formula; symmetry; system; method; remark; result
TiV3O6; R3m; Co substituting for V (site 1 of 3), 1 in 9; DFT (PBEsol); doubtful; ΔE_sub 3.2 eV
MnNiN2(110) surface; I-42d; film 6.0 angstroms in thickness; DFT (PBEsol); -; vacuum work function 5.1 eV
UBN(100) surface; Cmcm; film 3.5 angstroms in thickness; hybrid DFT (HSE06); doubtful: it includes the strain energy of another functional's geometry; surface energy σ 2.5 J m-2
CsHg2GaSe4; I222; (001) surface, 13.7 Å film; r2SCAN+SOC; doubtful: it includes the strain energy of another functional's geometry; surface energy σ 0.1 J m-2
CoNiAs; Pnma; -; r2SCAN+rVV10; -; density of states within about 0.4 eV of the Fermi energy 0.581 states/eV per atom
Ga3Al2P5; C2; (100) surface, 12.9 Å film; DFT (PBEsol); -; electron affinity 3.9 eV
Y2Rh4AlGe3; P-4m2; Au dopant on a Rh site (Au_Rh) (site 1 of 3), with 25% gold; DFT (PBEsol); -; density of states within about 0.4 eV of the Fermi energy 0.614 states/eV per atom
Ir2NiGe4(001) surface; C2/m; film 11.1 angstroms in thickness; DFT (r2SCAN); -; "average distance from each atom to its closest neighbor 2.388 Å; slab thickness d between the centres of the outermost atoms 8.618 Å; shortest interatomic distance d_min 2.360 Å"
W3SeS; Cmcm; -; r2SCAN+rVV10; doubtful: the cell and its end members may not have kept one structure; mixing energy relative to W3S2 and W3Se2 in the I4/mmm structure 11.63 meV/atom
Fe6Co5Ni(10-10) surface; P-3m1; film 3.4 angstroms in thickness; hybrid DFT (HSE06); -; vacuum work function 4.0 eV
CoB2O4; C2/c; -; DFT (r2SCAN); not the ground state; maximum spin magnetic moment on a single atom 2.653 Bohr magnetons
Hf4CN(100) surface; I4_1md; film 7.5 angstroms in thickness; hybrid DFT (HSE06); -; vacuum work function 3.6 eV
Cs3TaO4(100) surface; I-42m; film 15.3 angstroms in thickness; r2SCAN+D3(BJ)-ATM; -; calculated direct band gap 3.206 eV
Nb8CuRh7; C2/m; far pair; rev-vdW-DF2; -; density of states within about 0.4 eV of the Fermi energy 0.858 states/eV per atom
UPt(11-20) surface; R-3m; film 4.3 angstroms in thickness; MACE-MPA-0 (machine-learned potential); -; surface energy σ 1.6 J m-2
FeCo2Ga; Fm-3m; -; DFT (r2SCAN); -; "density of states within about 0.4 eV of the Fermi energy 0.424 states/eV per atom; spin polarisation of the electronic states near the Fermi level -14.79 %; maximum spin magnetic moment on a single atom 2.902 Bohr magnetons"